At the PBEsol on r2SCAN geometries level, Rh diffusion by exchange with a vacancy in cubic TiC [Fm-3m, No. 225] (substitutional on the C site, paired with V_C) (remark: the same calculation in r2SCAN missed its lab check) shows a Q at fixed vacancy concentration of 2.03 eV.
At the r2SCAN+rVV10//rev-vdW-DF2 level, SiH3SiH2SiH2 adsorbed on Si-terminated PtSi(011) (axes b < a < c) precovered with 15.8 Si per nm² (1.58 nm² surface supercell) (remark: the same calculation in rev-vdW-DF2 missed its lab check on clean surfaces; the surface itself rearranges; the layer rearranges into a lower form than its reference; the search may have missed a lower arrangement of the layer) shows an E_f (vs. SiH4(g), H2(g)) of -1.03 eV and a change in adsorption energy relative to the clean surface (positive = weaker binding) of 0.16 eV.
According to HSE06 on r2SCAN+rVV10 geometries, wurtzite AlN with Zn on 8.33% of the cation sites and Hf on 8.33% of the cation sites ((0001) film at -2% biaxial strain, one quasi-random Al40Zn4Hf4N48 cell, lowest unconstrained path found for polarization reversal in 48 formula units) (remark: not checked against measurements) has a polarisation switching barrier of 90.0 meV per formula unit.
According to HSE06 on r2SCAN geometries, an H atom (of a hydroxyl; nearest O at 0.990 and 1.58 Å; its O has Zn at 1.96 Å (which has 4 O), In at 2.12 Å (6 O)) at interstitial H (charge -1; as a hydroxyl; nearest metals In at 2.5 Å, Zn at 2.5 Å, In at 2.6 Å, In at 2.7 Å and In at 3.0 Å) in amorphous In-Zn oxide (In:Zn = 2:1) (remark: such values missed their lab check, which had only other elements; a learned potential made the glass; it may ionize in a larger cell; metals trap two of the electrons, and in HSE06 such forms are almost never as stable as charge +1) has a nuclear quadrupole coupling constant C_Q of ²H of 0.209 MHz and a quadrupolar asymmetry of 0.05.